We ran PBEsol on perovskite KTaO3 ((001) film at +1% biaxial strain, space group Amm2, pseudocubic axes a ≤ b) (remark: the same calculation in r2SCAN+rVV10 missed its lab check; the cell is polar, so this may be a frozen ferroelectric's response; r2SCAN+rVV10 missed a lab check of how strain shifts anatase's soft mode; the soft mode is very sensitive to the pseudopotentials) and found that its soft-mode wavenumber along a is 120 cm-1, its soft TO mode frequency for E ∥ b is 120 cm-1, its wavenumber of the soft transverse optical phonon polarised along c is 134 cm-1, its fraction of the a-axis ionic permittivity due to the soft mode is 0.52, its fractional soft-mode contribution to ε$_{ion}$ along b is 0.53 and its fraction of the c-axis ionic permittivity due to the soft mode is 0.78. When perovskite NdGaO3 (stress-free, space group Pnma, pseudocubic axes a ≤ b ≤ c) is calculated with PBEsol (remark: the same calculation in r2SCAN+rVV10 missed its lab check), the soft-mode wavenumber along a is 178 cm-1, the soft TO mode frequency for E ∥ b is 174 cm-1, the wavenumber of the soft transverse optical phonon polarised along c is 174 cm-1, the fraction of the a-axis ionic permittivity due to the soft mode is 0.28, the fractional soft-mode contribution to ε$_{ion}$ along b is 0.12 and the fraction of the c-axis ionic permittivity due to the soft mode is 0.12. When Y/F co-doped SrTiO$_3$ perovskite (1 Y replacing Ti and 1 F replacing O per 8 f.u.) (zero-stress geometry in P1, lowest-energy atomic arrangement found, axes chosen so that a$_{pc}$ ≤ b$_{pc}$ ≤ c$_{pc}$) is calculated with LDA (remark: the same calculation in r2SCAN+rVV10 missed its lab check; the cell is polar, so this may be a frozen ferroelectric's response; omits the quantum motion that keeps real SrTiO3 non-polar), the soft-mode wavenumber along a is 201 cm-1, the soft TO mode frequency for E ∥ b is 212 cm-1, the wavenumber of the soft transverse optical phonon polarised along c is 142 cm-1, the fraction of the a-axis ionic permittivity due to the soft mode is 0.30, the fractional soft-mode contribution to ε$_{ion}$ along b is 0.27 and the fraction of the c-axis ionic permittivity due to the soft mode is 0.13. We ran LDA on rutile-phase TiO$_2$ ((111) film coherently strained to RuO$_2$, space group Cm, axes of the ideal rutile cell with a ≤ b) (remark: the same calculation in r2SCAN+rVV10 missed its lab check; its symmetry isn't settled; r2SCAN+rVV10 missed a lab check of how strain shifts anatase's soft mode; undoped rutile TiO2 comes out much too soft) and found that its soft-mode wavenumber along a is 85 cm-1, its soft TO mode frequency for E ∥ b is 85 cm-1, its wavenumber of the soft transverse optical phonon polarised along c is 5 cm-1, its fraction of the a-axis ionic permittivity due to the soft mode is 0.31, its fractional soft-mode contribution to ε$_{ion}$ along b is 0.31 and its fraction of the c-axis ionic permittivity due to the soft mode is 0.16. We ran r²SCAN+rVV10 on Zr-substituted anatase TiO$_2$ (6 Zr on Ti sites per 8 formula units) (SQS, no configurational averaging, zero stress, space group: P$\bar{1}$, axes: ideal anatase cell, a ≤ b) (remark: this method missed its lab check) and found that its soft-mode wavenumber along a is 255 cm-1, its soft TO mode frequency for E ∥ b is 147 cm-1, its wavenumber of the soft transverse optical phonon polarised along c is 319 cm-1, its fraction of the a-axis ionic permittivity due to the soft mode is 0.51, its fractional soft-mode contribution to ε$_{ion}$ along b is 0.17 and its fraction of the c-axis ionic permittivity due to the soft mode is 0.32. When rutile-structured TiO$_2$ with P-for-Ti and N-for-O substitutions (1 and 1, respectively, per 8-f.u. supercell) (energetically most favorable arrangement found, stress-free (P1), referred to the ideal rutile cell with a ≤ b) is calculated with r²SCAN+rVV10 (remark: this method missed its lab check; the cell is polar, so this may be a frozen ferroelectric's response; undoped rutile TiO2 comes out much too soft), the soft-mode wavenumber along a is 105 cm-1, the soft TO mode frequency for E ∥ b is 105 cm-1, the wavenumber of the soft transverse optical phonon polarised along c is 163 cm-1, the fraction of the a-axis ionic permittivity due to the soft mode is 0.10, the fractional soft-mode contribution to ε$_{ion}$ along b is 0.12 and the fraction of the c-axis ionic permittivity due to the soft mode is 0.19. We ran LDA on the 8-formula-unit perovskite SrTiO$_3$ cell containing 1 Sc in place of Ti and 1 H on interstitial sites (zero-stress geometry in P1, lowest-energy atomic arrangement found, axes chosen so that a$_{pc}$ ≤ b$_{pc}$ ≤ c$_{pc}$) (remark: the same calculation in r2SCAN+rVV10 missed its lab check; the cell is polar, so this may be a frozen ferroelectric's response; omits the quantum motion that keeps real SrTiO3 non-polar) and found that its soft-mode wavenumber along a is 119 cm-1, its soft TO mode frequency for E ∥ b is 76 cm-1, its wavenumber of the soft transverse optical phonon polarised along c is 119 cm-1, its fraction of the a-axis ionic permittivity due to the soft mode is 0.11, its fractional soft-mode contribution to ε$_{ion}$ along b is 0.32 and its fraction of the c-axis ionic permittivity due to the soft mode is 0.12. We ran r²SCAN+rVV10 on rutile TiO2 with 1 Al for Ti and 1 interstitial H in 8 formula units (lowest arrangement found, (101) film clamped to the lattice of SnO2, space group P1, the ideal rutile cell's axes) (remark: this method missed its lab check; for one orientation of the dopants; the cell is polar, so this may be a frozen ferroelectric's response; r2SCAN+rVV10 missed a lab check of how strain shifts anatase's soft mode; undoped rutile TiO2 comes out much too soft) and found that its soft-mode wavenumber along a is 60 cm-1, its soft TO mode frequency for E ∥ b is 60 cm-1, its wavenumber of the soft transverse optical phonon polarised along c is 60 cm-1, its fraction of the a-axis ionic permittivity due to the soft mode is 0.35, its fractional soft-mode contribution to ε$_{ion}$ along b is 0.30 and its fraction of the c-axis ionic permittivity due to the soft mode is 0.28.